Relaxed structures from a DFT study of these cases:
- an O vacancy with added F near the interface of amorphous Al2O3 on amorphous SiO2
- an O vacancy near the interface of amorphous Al2O3 on amorphous SiO2

They can include metastable forms and reference structures, such as a clean host or a free molecule. Learned potentials proposed many of the starting structures, and made any amorphous part.

A periodic cell (Al52FO147Si35, net moment 1 μB), relaxed in r2SCAN:
235
Lattice="11 0 0 0 11 0 0 0 24.3453" pbc="T T T"
Al 5.383 1.024 0.132
Al 2.38 8.448 0.059
Al 2.497 2.911 0.152
O 2.872 6.356 0.237
O 1.026 1.969 0.342
Si 7.107 7.449 0.264
O 4.177 8.754 0.347
Si 8.867 5.179 0.439
O 4.1 2.191 0.501
Al 5.959 4.856 0.617
O 2.353 10.327 0.598
Al 0.828 0.233 0.728
Al 10.498 2.824 0.833
O 9.457 1.517 1.175
O 7.612 4.374 1.155
O 6.046 6.581 1.198
Al 9.835 7.77 1.249
O 8.08 8.338 1.26
Al 3.811 10.058 1.615
O 5.132 0.222 1.744
O 9.509 6.055 1.68
O 1.865 8.04 1.711
O 2.618 3.67 1.788
Al 2.365 6.358 1.959
O 5.404 4.144 2.11
Al 4.164 2.953 2.194
O 10.899 3.549 2.398
O 0.593 10.893 2.49
Al 8.492 1.289 2.557
O 10.5 8.554 2.609
Al 7.399 9.118 2.846
O 7.482 10.86 2.797
O 1.167 5.548 2.94
Al 5.415 6.81 2.943
Al 1.239 9.228 2.881
Al 7.109 4.138 3.024
Al 10.3 5.15 3.011
O 5.785 8.497 2.975
O 7.067 2.295 3.098
Al 1.499 3.699 3.207
O 3.668 6.467 3.207
O 3.053 9.925 3.194
Al 5.916 0.878 3.284
O 4.399 2.005 3.654
O 8.741 4.388 3.712
Al 0.295 0.899 3.91
O 1.625 2.025 3.942
O 6.355 5.648 3.95
O 9.582 1.401 3.956
O 8.372 8.408 4.102
O 10.158 6.28 4.344
Al 10.182 8.01 4.341
O 2.747 4.096 4.448
O 0.967 8.562 4.508
Al 3.85 10.32 4.71
O 5.538 10.868 4.72
Al 3.025 5.777 4.803
Al 3.146 2.371 5.023
Al 9.366 2.438 5.381
O 10.808 3.429 5.396
Al 9.143 5.203 5.383
O 0.219 10.911 5.432
O 2.976 0.562 5.634
O 3.551 8.82 5.623
O 4.398 5.759 5.845
Al 6.22 5.974 5.786
Al 7.875 8.242 5.818
O 8.005 6.417 6.031
Al 1.861 8.343 5.957
O 8.326 3.684 6.081
O 1.971 6.605 6.133
O 7.936 10.063 6.13
O 6.098 7.766 6.203
O 9.825 8.379 6.186
Al 6.47 0.063 6.294
Al 9.665 10.461 6.405
Al 1.551 0.179 6.591
O 9.449 1.273 6.692
O 6.515 1.701 6.7
O 3.545 3.023 6.708
O 10.309 5.518 6.775
Al 4.698 8.542 6.921
Al 10.998 3.952 7.041
O 6.09 4.653 7.056
Al 7.083 3.215 7.206
Al 4.33 4.612 7.308
O 1.65 9.518 7.322
O 5.525 10.036 7.315
O 1.173 1.544 7.623
Al 9.813 6.953 7.633
O 1.562 4.263 7.715
Al 1.824 5.984 7.862
O 10.115 10.519 8.141
Al 10.44 1.359 8.275
Al 2.533 2.778 8.263
O 10.09 3.15 8.366
O 3.529 5.967 8.355
O 0.47 7.051 8.492
O 8.756 8.145 8.529
O 3.949 8.762 8.563
O 8.738 5.736 8.813
O 7.338 3.384 9.007
O 4.276 3.763 9.047
Al 2.361 9.376 8.987
Al 5.698 9.582 9.055
Al 8.921 9.757 9.175
O 7.316 10.431 9.2
Al 8.98 4.073 9.386
Al 7.756 7.035 9.455
O 6.22 7.933 9.662
O 2.21 10.961 9.716
O 5.118 0.003 9.942
O 1.822 2.791 9.948
Al 5.848 3.713 9.932
Al 3.7 0.892 10.097
O 10.735 1.079 10.124
Al 3.731 5.405 10.139
O 1.748 5.544 10.208
Al 0.648 6.946 10.272
O 1.862 8.315 10.41
Al 6.763 0.579 10.525
O 5.614 5.353 10.51
O 8.31 1.399 10.731
Al 1.345 1.313 10.808
O 9.449 9.936 10.805
O 9.805 4.194 10.931
O 4.013 7.004 11.136
Si 9.556 0.488 11.158
O 5.837 2.365 11.153
O 7.783 6.817 11.194
Al 1.477 4.029 11.28
Al 5.885 7.024 11.304
O 10.325 7.316 11.271
O 3.307 4.21 11.67
Si 2.882 7.998 11.693
O 2.972 1.022 11.754
O 6.632 10.636 11.96
F 3.532 9.37 12.079
O 0.854 2.412 12.199
O 7.583 3.936 12.187
Si 9.043 7.129 12.221
Si 9.149 4.312 12.414
Si 6.428 2.929 12.64
O 0.881 4.984 12.634
O 10.069 0.691 12.678
O 2.025 7.369 12.87
O 5.992 7.773 12.896
O 9.207 5.771 13.084
O 8.565 8.287 13.235
Si 10.717 2.037 13.329
O 5.329 3.895 13.338
Si 3.721 4.002 13.251
Si 6.265 0.142 13.41
Si 3.26 1.029 13.382
O 9.692 3.244 13.477
O 6.861 1.682 13.567
Si 1.65 5.951 13.631
O 4.679 0.371 13.676
O 3.17 2.588 13.83
Si 7.069 8.414 13.921
O 3.063 5.232 14.083
O 2.151 0.182 14.208
O 6.803 9.975 14.383
O 0.186 1.703 14.823
O 0.714 6.37 14.847
O 7.086 7.639 15.347
Si 1.173 0.589 15.451
O 0.361 10.339 16.045
Si 0.019 6.489 16.281
O 9.804 5.44 16.493
O 10.43 7.98 16.488
O 2.014 1.261 16.641
Si 6.887 7.782 16.939
Si 10.758 9.384 17.21
O 5.432 7.163 17.304
O 1.151 6.177 17.377
O 7.083 9.362 17.393
O 8.136 1.174 17.574
O 1.648 3.611 17.696
O 7.853 6.729 17.696
Si 8.875 5.495 17.828
O 3.129 8.048 17.842
O 9.48 10.02 17.94
Si 1.909 2.063 18.028
O 8.21 3.997 17.964
Si 7.979 10.577 18.069
Si 1.874 5.09 18.308
O 3.454 5.484 18.304
Si 4.213 6.932 18.304
O 0.782 9.127 18.422
Si 8.027 2.498 18.573
O 3.308 1.922 18.839
Si 2.287 8.922 18.894
O 0.774 1.381 19.005
O 3.008 10.347 18.977
O 9.803 5.961 19.081
O 6.542 2.29 19.219
O 7.348 10.785 19.569
Si 3.411 0.639 19.829
O 9.09 2.376 19.82
O 1.164 5.104 19.773
O 4.668 7.188 19.855
Si 6.399 0.975 20.174
O 4.899 0.444 20.323
O 2.333 8.158 20.328
Si 10.727 5.607 20.365
Si 0.783 1.175 20.637
O 2.328 0.836 21.04
Si 3.638 7.532 21.069
O 10.752 0.082 21.211
Si 9.725 2.984 21.196
O 9.774 4.573 21.166
O 0.285 2.548 21.316
O 0.072 6.696 21.477
O 6.754 1.435 21.653
O 3.328 6.229 21.957
O 4.317 8.65 22.023
O 9.953 8.856 22.105
O 8.921 2.498 22.51
Si 10.032 10.405 22.515
Si 0.06 7.8 22.639
O 8.53 10.941 22.796
Si 7.801 1.38 22.863
O 1.553 8.349 22.919
O 2.476 4.085 23.273
Si 3.407 5.388 23.33
Si 5.045 9.185 23.332
O 5.133 10.758 23.353
O 6.451 8.391 23.517
O 4.945 4.941 23.615
O 7.995 6.27 23.901
O 10.838 10.518 23.893
O 10.545 7.353 24.108
O 6.943 1.699 24.196
O 9.966 4.199 24.236

A periodic cell (Al52FO147Si35, charge -1), relaxed in r2SCAN:
235
Lattice="11 0 0 0 11 0 0 0 24.3453" pbc="T T T"
Al 2.383 8.44 0.038
Al 5.352 1.019 0.12
Al 2.484 2.921 0.134
O 2.876 6.357 0.208
Si 7.117 7.431 0.261
O 4.191 8.72 0.342
O 1.029 1.962 0.354
Si 8.88 5.162 0.417
O 4.063 2.171 0.49
Al 5.983 4.836 0.591
O 2.398 10.322 0.574
Al 0.886 0.223 0.757
Al 10.497 2.814 0.847
O 7.632 4.359 1.14
O 9.415 1.544 1.168
O 6.049 6.561 1.182
Al 9.844 7.772 1.242
O 8.086 8.324 1.253
O 9.529 6.05 1.646
Al 3.843 10.022 1.61
O 5.145 0.207 1.72
O 1.861 8.028 1.683
O 2.618 3.704 1.754
Al 2.372 6.346 1.949
O 5.415 4.117 2.069
Al 4.151 2.959 2.172
O 10.89 3.543 2.399
O 0.62 10.864 2.496
Al 8.5 1.284 2.577
O 10.518 8.533 2.613
O 7.494 10.848 2.787
O 1.146 5.548 2.893
Al 5.406 6.797 2.935
O 5.781 8.488 2.929
Al 7.403 9.104 2.851
Al 1.257 9.191 2.897
Al 7.114 4.127 3.013
Al 10.291 5.151 2.999
O 7.071 2.286 3.09
Al 1.496 3.711 3.183
O 3.659 6.461 3.212
O 3.062 9.886 3.168
Al 5.916 0.876 3.261
O 4.4 1.996 3.613
O 8.739 4.401 3.696
Al 0.317 0.88 3.912
O 1.638 2.018 3.875
O 6.338 5.619 3.917
O 9.604 1.387 3.96
O 8.381 8.366 4.081
O 10.181 6.258 4.347
O 2.747 4.101 4.407
Al 10.204 7.989 4.353
O 1.005 8.505 4.516
Al 3.855 10.28 4.684
O 5.539 10.834 4.666
Al 3.021 5.767 4.851
Al 3.136 2.351 4.969
Al 9.421 2.384 5.425
O 10.864 3.373 5.409
Al 9.152 5.187 5.386
O 0.251 10.886 5.42
O 2.98 0.536 5.571
O 3.556 8.784 5.584
Al 6.227 5.938 5.763
Al 7.914 8.199 5.814
O 4.415 5.718 5.853
O 7.993 6.374 5.986
Al 1.874 8.294 5.999
O 8.38 3.645 6.077
O 6.116 7.739 6.122
O 7.971 10.037 6.093
Al 6.506 0.026 6.216
O 2.008 6.569 6.225
O 9.851 8.388 6.165
Al 9.701 10.398 6.429
Al 1.589 0.146 6.568
O 6.571 1.67 6.57
O 3.509 2.966 6.626
O 9.516 1.219 6.72
O 10.306 5.497 6.774
Al 4.736 8.516 6.852
Al 0.022 3.947 7.042
O 6.112 4.59 7.011
Al 7.106 3.161 7.166
O 5.588 10.001 7.244
Al 4.353 4.52 7.291
O 1.683 9.519 7.318
O 1.264 1.457 7.674
O 1.584 4.223 7.714
Al 9.895 6.874 7.773
Al 1.862 5.925 8.055
Al 2.568 2.775 8.244
O 10.109 10.472 8.177
Al 10.51 1.304 8.322
O 10.13 3.105 8.359
O 3.609 5.816 8.414
O 8.755 8.106 8.508
O 3.992 8.705 8.456
O 0.49 6.967 8.597
O 8.713 5.681 8.778
O 4.31 3.442 8.872
O 7.344 3.289 8.971
Al 2.436 9.376 8.979
Al 5.681 9.57 8.987
Al 8.918 9.704 9.217
Al 8.97 4.023 9.338
O 7.295 10.372 9.316
Al 7.747 6.989 9.424
O 6.221 7.892 9.608
O 5.009 0.023 9.77
Al 5.782 3.615 9.838
O 1.926 2.693 9.925
O 2.395 10.881 9.883
O 1.789 5.456 10.141
O 10.787 1.035 10.171
Al 3.705 5.481 10.245
O 1.96 8.305 10.274
O 5.558 5.263 10.43
Al 0.834 6.977 10.52
Al 6.599 0.58 10.554
Al 1.57 1.194 10.787
O 9.499 9.853 10.83
O 9.751 4.093 10.888
O 8.227 1.178 10.969
O 5.871 2.376 11.125
O 10.244 7.227 11.122
Al 3.932 10.568 11.12
Si 9.613 0.399 11.205
Al 1.509 3.918 11.217
O 7.744 6.713 11.159
O 4.043 6.992 11.216
Al 5.865 6.989 11.241
O 3.31 4.154 11.648
Si 3.075 8.266 11.772
O 5.765 10.818 11.994
O 3.047 0.802 12.085
Si 9.04 7.051 12.142
O 0.95 2.308 12.175
O 7.566 3.967 12.251
O 1.734 7.193 12.298
Si 9.156 4.256 12.382
Si 6.398 2.955 12.602
O 0.83 4.832 12.573
O 10.17 0.591 12.715
O 6.064 7.843 12.771
O 9.249 5.723 13.043
Si 3.672 4.034 13.245
O 8.623 8.24 13.157
Si 10.782 1.984 13.29
O 5.279 3.882 13.333
O 9.707 3.154 13.396
Si 1.566 5.98 13.405
F 3.432 8.471 13.369
Si 6.077 0.226 13.527
O 6.815 1.685 13.519
Si 3.232 1.063 13.695
Si 7.128 8.446 13.796
O 3.098 2.666 13.937
O 3.002 5.344 13.945
O 4.644 0.487 14.23
O 6.943 10.043 14.168
O 2.133 0.2 14.495
O 0.668 6.495 14.644
O 0.156 1.752 14.842
O 7.071 7.722 15.247
Si 1.051 0.654 15.599
Si 0.01 6.555 16.102
O 0.216 10.411 16.159
O 9.841 5.457 16.382
O 10.354 8.011 16.399
O 1.807 1.337 16.831
Si 6.898 7.844 16.833
O 1.185 6.305 17.178
Si 10.697 9.342 17.245
O 5.434 7.302 17.252
O 7.119 9.42 17.293
O 7.828 6.722 17.541
O 8.208 1.181 17.591
O 1.712 3.78 17.658
Si 8.895 5.531 17.706
O 8.266 4.015 17.922
O 3.251 8.37 17.932
Si 1.868 2.258 18.127
O 9.463 9.95 18.077
Si 7.991 10.585 18.065
Si 1.88 5.288 18.199
O 3.441 5.72 18.236
Si 4.244 7.137 18.291
O 0.743 8.975 18.407
Si 8.058 2.525 18.561
O 3.306 2.038 18.846
O 9.796 6.087 18.944
Si 2.223 9.019 18.987
O 0.757 1.771 19.227
O 6.56 2.301 19.185
O 2.608 10.544 19.262
O 7.298 10.777 19.531
O 1.157 5.315 19.662
O 9.08 2.429 19.842
Si 3.34 0.815 19.91
O 4.725 7.261 19.853
Si 6.353 0.971 20.114
O 4.848 0.425 20.182
Si 10.705 5.772 20.247
O 2.345 8.135 20.34
Si 0.82 1.418 20.826
O 9.773 4.711 21.024
Si 3.667 7.532 21.061
O 2.412 1.26 21.191
Si 9.595 3.15 21.215
O 0.015 0.106 21.29
O 10.986 6.859 21.378
O 6.641 1.358 21.625
O 0.073 2.607 21.62
O 3.36 6.214 21.928
O 4.31 8.646 22.038
O 9.912 8.996 22.123
O 8.543 2.891 22.41
Si 10.122 10.534 22.537
Si 0.004 7.891 22.611
O 8.706 0.286 22.702
Si 7.716 1.553 22.799
O 1.518 8.375 22.914
O 2.479 4.086 23.242
Si 3.419 5.382 23.313
Si 5.059 9.167 23.34
O 5.137 10.739 23.349
O 6.47 8.381 23.509
O 4.952 4.925 23.597
O 7.989 6.245 23.883
O 10.837 10.522 23.967
O 10.481 7.385 24.055
O 6.87 1.764 24.153
O 9.988 4.182 24.217

A periodic cell (Al52FO147Si35, net moment 1 μB), relaxed in r2SCAN:
235
Lattice="11 0 0 0 11 0 0 0 24.3453" pbc="T T T"
Al 2.386 8.393 0.039
Al 5.338 0.986 0.131
Al 2.492 2.904 0.141
O 2.868 6.333 0.194
Si 7.125 7.414 0.242
O 1.044 1.94 0.362
Si 8.897 5.148 0.407
O 4.193 8.683 0.352
O 4.066 2.154 0.506
Al 5.993 4.814 0.575
O 2.393 10.28 0.588
Al 0.89 0.199 0.748
Al 10.513 2.798 0.837
O 7.645 4.342 1.129
O 9.431 1.529 1.163
O 6.062 6.541 1.168
Al 9.846 7.753 1.238
O 8.088 8.305 1.246
O 9.538 6.029 1.648
Al 3.84 9.984 1.612
O 5.131 0.177 1.735
O 1.861 7.986 1.69
O 2.629 3.701 1.766
Al 2.377 6.302 1.933
O 5.43 4.107 2.066
Al 4.165 2.949 2.175
O 10.912 3.528 2.393
O 0.623 10.845 2.492
Al 8.501 1.263 2.556
O 10.516 8.519 2.608
Al 7.407 9.086 2.833
O 7.492 10.83 2.777
O 1.177 5.526 2.946
Al 5.423 6.769 2.91
O 5.791 8.46 2.945
Al 1.258 9.171 2.88
Al 7.129 4.107 2.991
Al 10.311 5.133 2.993
O 7.079 2.267 3.089
Al 1.506 3.675 3.2
O 3.678 6.426 3.183
O 3.067 9.85 3.18
Al 5.923 0.857 3.251
O 4.418 1.989 3.622
O 8.755 4.369 3.69
Al 0.315 0.863 3.896
O 1.653 1.983 3.888
O 6.371 5.609 3.909
O 9.6 1.358 3.952
O 8.385 8.38 4.089
O 10.165 6.256 4.326
Al 10.198 7.984 4.339
O 2.752 4.059 4.439
O 0.987 8.525 4.519
Al 3.87 10.26 4.683
O 5.551 10.825 4.672
Al 3.018 5.747 4.792
Al 3.166 2.329 4.98
Al 9.418 2.379 5.393
O 10.873 3.346 5.382
Al 9.137 5.184 5.354
O 0.241 10.887 5.427
O 3.003 0.523 5.581
O 3.566 8.783 5.623
Al 6.229 5.929 5.745
O 4.423 5.677 5.789
Al 7.893 8.202 5.804
O 7.997 6.378 5.99
Al 1.876 8.301 5.98
O 8.386 3.64 6.067
O 7.984 10.035 6.102
Al 6.513 0.025 6.208
O 2.005 6.568 6.162
O 6.106 7.718 6.16
O 9.847 8.343 6.189
Al 9.701 10.42 6.436
Al 1.59 0.156 6.545
O 6.57 1.658 6.612
O 9.517 1.236 6.723
O 3.566 2.931 6.677
O 10.299 5.487 6.739
Al 4.733 8.507 6.899
Al 0.012 3.943 7.001
O 6.118 4.589 7.021
Al 7.122 3.16 7.157
Al 4.356 4.539 7.243
O 5.62 9.984 7.248
O 1.685 9.534 7.318
O 1.596 4.214 7.628
O 1.282 1.444 7.689
Al 9.862 6.919 7.651
Al 1.869 5.92 7.938
Al 2.54 2.792 8.234
O 10.127 10.489 8.187
Al 10.521 1.32 8.315
O 3.62 5.893 8.3
O 10.161 3.12 8.359
O 0.481 6.964 8.498
O 8.768 8.124 8.522
O 3.998 8.782 8.526
O 8.716 5.697 8.752
O 7.38 3.285 8.966
O 4.269 3.616 8.971
Al 2.431 9.455 8.961
Al 5.732 9.605 8.981
Al 8.961 9.707 9.243
Al 9.004 4.053 9.325
Al 7.75 6.999 9.409
O 7.339 10.385 9.352
O 6.22 7.919 9.606
O 5.07 0.109 9.705
Al 5.845 3.646 9.832
O 1.95 2.728 9.932
O 1.804 5.402 9.992
O 2.475 10.924 9.952
Al 3.754 5.346 10.085
O 10.825 1.059 10.18
Al 0.743 6.894 10.315
O 1.832 8.396 10.257
O 5.617 5.287 10.409
Al 6.665 0.627 10.536
Al 1.559 1.272 10.822
O 9.782 4.142 10.887
O 9.546 9.882 10.854
O 8.272 1.205 11.004
O 5.897 2.386 11.105
O 7.745 6.734 11.144
O 3.985 6.919 11.072
O 10.266 7.262 11.118
Al 3.997 10.871 11.061
Si 9.66 0.426 11.226
Al 1.549 4.014 11.238
Al 5.842 6.983 11.211
Si 2.681 7.761 11.614
O 3.333 4.161 11.69
F 3.58 9.254 11.805
O 5.708 10.878 11.951
O 3.015 0.869 12.126
Si 9.043 7.07 12.123
O 0.962 2.451 12.194
O 7.584 3.954 12.235
Si 9.161 4.288 12.375
O 0.995 5.164 12.491
Si 6.418 2.946 12.599
O 10.253 0.651 12.716
O 5.981 7.821 12.761
O 9.257 5.75 13.027
O 8.571 8.238 13.134
O 2.31 7.549 13.19
Si 10.817 2.053 13.318
O 5.305 3.853 13.341
Si 3.696 3.996 13.29
O 9.747 3.226 13.412
Si 6.056 0.216 13.511
O 6.81 1.66 13.503
Si 1.712 6.058 13.621
Si 3.215 1.049 13.755
Si 7.078 8.409 13.784
O 3.127 2.638 14
O 3.054 5.228 14.111
O 6.911 10.016 14.104
O 4.625 0.425 14.227
O 2.104 0.17 14.51
O 0.643 6.349 14.779
O 0.191 1.793 14.858
O 7.018 7.715 15.243
Si 1.024 0.645 15.624
Si 10.959 6.518 16.209
O 0.145 10.421 16.151
O 10.326 7.999 16.417
O 9.777 5.433 16.46
Si 6.842 7.834 16.841
O 1.807 1.298 16.851
O 5.375 7.276 17.231
O 1.113 6.299 17.309
Si 10.648 9.344 17.253
O 7.057 9.415 17.289
O 8.143 1.175 17.618
O 7.777 6.728 17.565
O 1.699 3.75 17.667
Si 8.82 5.519 17.774
O 3.196 8.339 17.917
O 8.179 4.01 17.978
Si 1.853 2.23 18.148
O 9.403 9.939 18.073
Si 7.931 10.573 18.081
Si 1.84 5.242 18.265
O 3.396 5.696 18.284
Si 4.199 7.116 18.292
O 0.706 9.007 18.41
Si 7.996 2.51 18.605
O 3.284 2.011 18.877
O 9.728 6.069 19.008
Si 2.188 9 18.986
O 0.727 1.739 19.229
O 6.506 2.275 19.237
O 2.604 10.513 19.271
O 7.248 10.748 19.552
O 1.093 5.211 19.714
O 4.704 7.271 19.842
Si 3.31 0.785 19.941
O 9.036 2.411 19.871
O 4.811 0.4 20.248
Si 6.316 0.94 20.161
Si 10.655 5.724 20.293
O 2.312 8.103 20.333
Si 0.78 1.393 20.831
O 9.705 4.688 21.083
Si 3.644 7.516 21.055
O 2.365 1.221 21.21
Si 9.56 3.12 21.248
O 10.955 0.091 21.285
O 10.986 6.814 21.403
O 0.052 2.594 21.622
O 6.627 1.324 21.668
O 3.354 6.187 21.912
O 4.285 8.621 22.045
O 9.909 8.956 22.134
O 8.542 2.831 22.464
Si 10.099 10.496 22.545
Si 0.01 7.861 22.618
O 8.67 0.215 22.742
Si 7.706 1.498 22.841
O 1.522 8.353 22.913
O 2.482 4.059 23.242
Si 3.418 5.357 23.296
Si 5.047 9.139 23.34
O 5.112 10.711 23.363
O 6.466 8.362 23.497
O 4.952 4.907 23.591
O 8.005 6.23 23.874
O 10.838 10.499 23.963
O 10.5 7.354 24.066
O 6.868 1.715 24.2
O 10.011 4.172 24.216

A periodic cell (Al52FO147Si35, charge -1), relaxed in r2SCAN:
235
Lattice="11 0 0 0 11 0 0 0 24.3453" pbc="T T T"
Al 2.139 8.918 -0.002
Al 5.429 1.052 0.102
Al 2.483 2.85 0.078
O 0.93 2.026 0.223
O 3.969 8.949 0.249
O 3.008 6.132 0.313
Si 7.051 7.487 0.277
O 4.117 2.182 0.436
Si 8.804 5.232 0.423
Al 5.91 4.87 0.612
O 2.195 10.615 0.636
Al 10.486 2.91 0.805
Al 0.493 0.396 0.862
O 7.572 4.409 1.142
O 9.659 1.423 1.228
O 5.991 6.597 1.183
Al 9.832 7.792 1.214
O 8.073 8.366 1.234
O 1.817 8.157 1.576
Al 3.709 10.241 1.565
O 5.143 0.258 1.714
O 2.56 3.522 1.74
O 9.463 6.092 1.659
Al 2.357 6.477 1.878
Al 4.139 2.919 2.15
O 5.363 4.125 2.085
O 10.849 3.593 2.382
Al 8.538 1.291 2.575
O 10.509 8.53 2.594
O 0.502 10.915 2.599
O 1.154 5.591 2.804
Al 7.42 9.133 2.844
O 7.506 10.877 2.771
Al 5.379 6.855 2.931
O 5.815 8.518 2.934
Al 1.211 9.263 2.881
O 7.09 2.308 3.029
Al 7.088 4.162 3.008
Al 10.275 5.203 2.984
Al 1.487 3.742 3.14
O 3.009 9.995 3.143
O 3.622 6.578 3.179
Al 5.933 0.895 3.281
O 4.381 1.996 3.628
O 8.715 4.445 3.695
O 1.574 2.084 3.948
O 6.314 5.656 3.894
Al 0.271 0.931 4.025
O 9.553 1.425 4.014
O 8.41 8.438 4.093
O 10.195 6.285 4.348
O 2.742 4.154 4.364
Al 10.203 8.02 4.358
O 0.964 8.619 4.517
Al 3.82 10.383 4.661
O 5.528 10.854 4.691
Al 3.014 5.835 4.753
Al 3.102 2.416 4.987
Al 9.15 5.199 5.386
Al 9.328 2.409 5.479
O 10.763 3.4 5.485
O 3.551 8.869 5.524
O 0.206 10.936 5.527
O 2.945 0.607 5.603
Al 6.21 5.978 5.732
O 4.384 5.801 5.794
Al 7.892 8.234 5.801
O 7.985 6.406 5.981
O 6.113 7.796 6.043
Al 1.889 8.414 5.978
O 8.315 3.699 6.105
O 1.956 6.656 6.06
O 9.822 8.375 6.212
O 7.92 10.051 6.157
Al 6.432 0.033 6.306
O 6.542 1.705 6.5
Al 9.64 10.456 6.497
Al 1.576 0.216 6.65
O 3.47 3.056 6.657
O 9.439 1.266 6.787
O 10.296 5.543 6.775
Al 4.737 8.549 6.783
O 6.049 4.635 6.976
Al 10.89 3.954 7.136
Al 7.024 3.193 7.173
Al 4.304 4.625 7.26
O 1.729 9.58 7.368
O 5.495 10.024 7.366
O 1.181 1.567 7.679
O 1.477 4.304 7.718
Al 9.837 6.958 7.686
Al 1.817 6.014 7.755
Al 2.481 2.895 8.249
O 9.997 10.502 8.242
O 3.49 5.921 8.28
O 3.928 8.437 8.318
Al 10.447 1.33 8.389
O 10.06 3.124 8.501
O 0.514 7.044 8.484
O 8.731 8.114 8.57
O 8.738 5.647 8.789
O 7.221 3.271 8.953
O 4.103 3.729 8.972
Al 2.666 9.434 8.999
Al 5.544 9.41 9.168
Al 8.769 9.739 9.263
Al 7.769 6.926 9.445
O 7.13 10.387 9.377
Al 8.808 3.983 9.455
O 2.563 0.079 9.644
O 6.222 7.753 9.634
O 5.249 1.478 9.71
O 1.894 2.782 9.936
Al 5.631 3.342 9.939
Al 3.748 5.367 10.044
O 10.973 0.91 10.171
O 1.828 5.52 10.264
Al 0.777 6.97 10.251
Al 6.813 0.901 10.416
O 5.562 5.172 10.43
O 1.993 8.367 10.406
Al 4.272 0.173 10.529
O 8.509 1.33 10.545
Al 1.659 1.239 10.748
O 9.41 9.886 10.866
Si 9.706 0.427 11.136
O 9.342 4.097 11.091
O 4.048 6.924 11.122
O 10.366 7.31 11.137
O 7.834 6.669 11.186
Al 5.9 6.819 11.244
Al 1.613 3.948 11.295
O 6.358 2.731 11.448
Si 2.951 7.935 11.704
O 5.944 0.091 11.779
O 3.375 4.072 11.76
O 3.139 0.814 11.881
Si 9.128 7.097 12.138
O 0.995 2.294 12.176
F 3.571 9.212 12.375
O 0.885 4.868 12.598
O 10.06 0.71 12.683
Si 9.147 4.359 12.665
O 1.985 7.252 12.771
O 6.023 7.671 12.793
Si 6.53 3.085 13.004
O 9.477 5.869 13.111
O 8.595 8.262 13.121
O 7.629 4.212 13.189
Si 10.834 2.001 13.303
Si 6.133 0.251 13.384
Si 3.666 3.903 13.365
Si 3.248 0.938 13.523
O 9.924 3.273 13.545
Si 1.606 5.874 13.585
O 6.89 1.657 13.72
O 5.235 3.809 13.651
Si 7.093 8.378 13.763
O 3.056 2.497 13.928
O 4.656 0.372 14.029
O 6.87 9.976 14.005
O 2.977 5.159 14.138
O 2.137 0.032 14.285
O 0.229 1.623 14.82
O 0.68 6.37 14.788
O 7.058 7.731 15.26
Si 1.154 0.5 15.488
O 0.308 10.278 16.092
Si 0.017 6.438 16.23
O 9.811 5.378 16.455
O 10.413 7.912 16.518
O 1.99 1.162 16.695
Si 6.873 7.787 16.854
Si 10.736 9.31 17.246
O 1.171 6.107 17.301
O 5.424 7.17 17.262
O 7.075 9.36 17.348
O 8.163 1.137 17.567
O 7.84 6.703 17.578
O 1.67 3.548 17.717
Si 8.864 5.477 17.769
O 3.127 8.039 17.841
O 8.21 3.975 17.951
O 9.465 9.942 17.995
Si 1.917 1.999 18.056
Si 7.979 10.543 18.06
Si 1.884 5.052 18.269
O 3.46 5.467 18.279
Si 4.219 6.919 18.279
O 0.769 9.063 18.455
Si 8.044 2.471 18.551
O 3.327 1.866 18.85
Si 2.277 8.871 18.919
O 9.774 5.974 19.03
O 0.802 1.323 19.067
O 2.984 10.297 19.069
O 6.559 2.26 19.198
O 7.349 10.753 19.559
O 1.144 5.106 19.721
O 9.108 2.343 19.8
O 4.683 7.159 19.834
Si 3.428 0.608 19.867
Si 6.417 0.952 20.161
O 4.924 0.415 20.331
Si 10.707 5.607 20.305
O 2.329 8.062 20.323
Si 0.832 1.176 20.703
O 2.381 0.858 21.102
O 9.756 4.566 21.103
Si 3.663 7.5 21.064
Si 9.744 2.978 21.163
O 0.309 2.575 21.3
O 10.842 0.089 21.361
O 0.05 6.686 21.43
O 6.793 1.429 21.632
O 4.314 8.696 21.95
O 3.375 6.23 21.993
O 9.921 8.84 22.084
O 8.965 2.479 22.487
Si 0.03 7.773 22.603
Si 10.042 10.359 22.58
Si 7.833 1.379 22.842
O 8.555 10.937 22.823
O 1.507 8.387 22.864
O 2.546 4.006 23.178
Si 3.472 5.313 23.328
Si 4.963 9.25 23.295
O 5.144 10.82 23.289
O 5.033 4.866 23.518
O 6.339 8.435 23.574
O 7.944 6.326 23.885
O 10.787 10.351 24.017
O 10.528 7.317 24.07
O 7.014 1.694 24.196
O 9.877 4.231 24.202
